formula	space group	case	functional	remark	result
Sn2PtS6	C2/m	ultrathin sheet, 2 monolayers	r2SCAN+D3(BJ)	-	cleavage energy 0.33 J/m2
UCu5	F-43m	neutral antisite Cu on the U sublattice (Cu_{U}), supercell of 24 atoms	DFT (PBEsol)	doubtful: the cells may be in different spin or electronic states, so their differences needn't come from the stated change	net spin moment of the cell 5.119 μB
Ti3CrC4	R-3m	substitutional Ta impurity at the Ti site (Ta_{Ti}) (site 2 of 2), 1 out of 12	PET-OMat-S (machine-learned potential)	-	substitution energy 0.05 eV
KTlCl2	R-3m	neutral interstitial Cu atom (Cu_{i}), supercell of 28 atoms	r2SCAN meta-GGA	-	largest shift of a host atom 0.483 Å
c-boron nitride	-	substitutional Fe impurity at the B site (Fe_{B}), 1 out of 27	r2SCAN-L	-	substitution energy 7.23 eV
Pb5CdSe6	C2/m	(010)-oriented surface, 12.8 Å thick	optPBE-vdW	-	calculated smallest direct gap 1.134 eV
Ruddlesden-Popper Ba2ZrO4	-	substitutional Cs impurity at the Ba site (Cs_{Ba}), 1 out of 10	BEEF-vdW	-	largest spin moment on one atom 0.140 μB
Pb3SnSe4	I4/mmm	-	r2SCAN+rVV10	-	volume 28.4 Å³/atom
Ga5P4Sb	Cm	-	DFT (PBEsol)	-	calculated widest gap near the Fermi level 0.785 eV; calculated gap between filled and empty levels 0.785 eV
Al3GaTeSeS2	Cm	-	r2SCAN+D3(BJ)	doubtful	hole mass (harmonic mean over directions) 0.305 m_e
germania	I4/m	substitutional vanadium impurity at the Ge site, doped with 8.33% vanadium	r2SCAN meta-GGA	-	net spin moment of the cell 1 μB; largest spin moment on one atom 0.841 μB
Cr4AlTe8	F-43m	neutral Cr vacancy defect (Vac_{Cr}), 26-atom supercell, elemental reference states	HSE06 hybrid DFT	doubtful: it includes the strain energy of another functional's geometry	defect formation energy 3.06 eV